Computed values

NaBTeO5 in C2/m by a learned potential, on a structure that the potential relaxed and DFT didn't -> MLIP-relaxed volume (no DFT relaxation) 10.40 Å^3/atom, MLFF formation energy E_form of the MLFF-optimised structure without DFT re-optimisation -1.743 eV/atom, machine-learned force field energy above the hull of competing phases (MLFF-optimised geometry, not optimised by DFT) 94 meV per atom
Cs2La4BrCl13 in Cmcm by a learned potential, on a structure that the potential relaxed and DFT didn't -> MLIP-relaxed volume (no DFT relaxation) 29.93 Å^3/atom, MLFF formation energy E_form of the MLFF-optimised structure without DFT re-optimisation -2.635 eV/atom, machine-learned force field energy above the hull of competing phases (MLFF-optimised geometry, not optimised by DFT) 57 meV per atom
CoBeAs in Pnma by a learned potential, on a structure that the potential relaxed and DFT didn't -> MLIP-relaxed volume (no DFT relaxation) 12.19 Å^3/atom, MLFF formation energy E_form of the MLFF-optimised structure without DFT re-optimisation -0.202 eV/atom, machine-learned force field energy above the hull of competing phases (MLFF-optimised geometry, not optimised by DFT) 123 meV per atom
MnCr2O2F4 in P42/mnm by a learned potential, on a structure that the potential relaxed and DFT didn't -> MLIP-relaxed volume (no DFT relaxation) 11.15 Å^3/atom, MLFF formation energy E_form of the MLFF-optimised structure without DFT re-optimisation -2.627 eV/atom, machine-learned force field energy above the hull of competing phases (MLFF-optimised geometry, not optimised by DFT) 101 meV per atom
LiCu4Ge3 in Pmm2 by a learned potential, on a structure that the potential relaxed and DFT didn't -> MLIP-relaxed volume (no DFT relaxation) 13.55 Å^3/atom, MLFF formation energy E_form of the MLFF-optimised structure without DFT re-optimisation 0.023 eV/atom, machine-learned force field energy above the hull of competing phases (MLFF-optimised geometry, not optimised by DFT) 136 meV per atom
ordered CuTe0.5S1.5 in Cm by a learned potential, on a structure that the potential relaxed and DFT didn't -> MLIP-relaxed volume (no DFT relaxation) 19.40 Å^3/atom, MLFF formation energy E_form of the MLFF-optimised structure without DFT re-optimisation -0.157 eV/atom, machine-learned force field energy above the hull of competing phases (MLFF-optimised geometry, not optimised by DFT) 13 meV per atom
BaY2O4 in P2/m by a learned potential, on a structure that the potential relaxed and DFT didn't -> MLIP-relaxed volume (no DFT relaxation) 18.05 Å^3/atom, MLFF formation energy E_form of the MLFF-optimised structure without DFT re-optimisation -3.550 eV/atom, machine-learned force field energy above the hull of competing phases (MLFF-optimised geometry, not optimised by DFT) 159 meV per atom
RbLi5O3 in P2_1/m by a learned potential, on a structure that the potential relaxed and DFT didn't -> MLIP-relaxed volume (no DFT relaxation) 10.51 Å^3/atom, MLFF formation energy E_form of the MLFF-optimised structure without DFT re-optimisation -1.859 eV/atom, machine-learned force field energy above the hull of competing phases (MLFF-optimised geometry, not optimised by DFT) 70 meV per atom